Simulation summary

Calculations on trigonal Re2WS2Se2Te2 (#156) with mBEEF yield a density of states within about 0.4 eV of the Fermi level of 0.526 states/eV per atom.